PBE+D3(BJ) run on trigonal SnPbGe2(11-20) (P3m1), t_film = 6.7 Å finished: work function Φ = 4.7 eV
PBE run on B1 LuN(0 0 1), t_film = 9.4 Å finished: work function Φ = 2.8 eV
WC run on LaRh2As2 (P4/nmm), (100) surface, 6.5 Å film finished: work function Φ = 3.8 eV
rev-vdW-DF2 run on orthorhombic Mn2InB2(1 0 0) (Cmmm), t_film = 7.2 Å (remark: doubtful) finished: work function Φ = 4.8 eV
LDA run on NiSi, (001) surface slab, thickness ≈ 11 Å, Pd substituted for the outermost Ni finished: work function Φ = 4.7 eV
PBEsol run on ScNbGa2, (110) surface slab, thickness ≈ 8 Å, Hf substituted for the outermost Nb finished: work function Φ = 3.7 eV
PBEsol run on RhCo (P-6m2), (11-20) surface, 6.6 Å film finished: work function Φ = 4.5 eV
PBEsol run on trigonal HfTaNbC3(11-20) (P3m1), t_film = 4.8 Å finished: work function Φ = 3.9 eV
PBEsol run on LiC6 (P6/mmm), (10-10) surface, 11.2 Å film finished: work function Φ = 5.5 eV
optB88-vdW run on D022 NbAl3(1 0 0), t_film = 5.7 Å finished: work function Φ = 4.6 eV
r²SCAN run on C38-type MnAlGe(1 0 0), t_film = 9.6 Å finished: work function Φ = 4.7 eV
LAK run on tetragonal TaP(1 1 0) (I4_1md), t_film = 4.7 Å finished: work function Φ = 4.5 eV
PBEsol run on orthorhombic TiSi(0 1 0) (Cmmm), t_film = 16.4 Å finished: work function Φ = 3.7 eV
PBE run on YSc (P-6m2), (11-20) surface, 13.8 Å film finished: work function Φ = 2.2 eV
PBE run on Heusler Ni2MnSn(1 1 0), t_film = 6.4 Å finished: work function Φ = 4.5 eV
PBE run on CsCl-type CoGa(1 1 0), t_film = 12.2 Å finished: work function Φ = 4.8 eV